Simulation summary

r²SCAN gives an O atom (neighbours Zn at 2.07 Å (which has 4 O), Zn at 2.07 Å (4 O), In at 2.09 Å (4 O), In at 2.21 Å (5 O); 2.73 Å from the defect) at an O vacancy (charge +2; the missing O was bonded to 2 In, 1 Ga and 1 Zn; nearest metals Zn at 1.9 Å, Ga at 2.0 Å, In at 2.3 Å, In at 3.1 Å and In at 3.6 Å) in reduced-density amorphous InGaZnO4 (ρ = 5.24 g cm⁻³) (remark: not checked against measurements; a learned potential made the glass; includes a lasting rearrangement of the glass; without the cell's charged background, about 0.2 eV higher per unit of positive charge; with the core hole its sign may differ) an initial-state O 1s binding-energy shift (relative to its element's mean in the defect-free film) of 0.28 eV and an initial-state O 1s binding-energy shift (relative to the same atom without the defect) of 0.91 eV.